Simulation summary

1. Nb5S8 in C2/m: r2SCAN+rVV10 calculated bandgap energy 0.00 eV
2. Bi15O40ScZr8 in P1: r2SCANh calculated bandgap energy 3.17 eV